Computed values

crystal	case	theory	remark	net Hirshfeld spin moment on the cluster [μB]
Ti_5/GaN(10-10) (clean surface)	most favorable stacked or standing-up configuration	r2SCAN+rVV10	-	1.7
Ir_3/Si(100)-p(2×2), clean, asymmetric dimers	most stable isomer identified, with any surface reaction	r2SCAN+rVV10	an atom lies within the surface; the lowest form lies wholly beneath the top layer; it reacts with the surface, and a lower structure may well be missing	0.3